{"formula": "SrCaCdF6", "sg": "P4/nmm", "case": "Al on Ca's site", "xc": "a hydrogen-like model (on r²SCAN's band mass)", "remark": "a hydrogen-like estimate", "Al's donor level below the conduction-band bottom, by HSE06 [eV]": 0.17, "defect's deepest level by HSE06, from the nearer band edge [eV]": 0.17}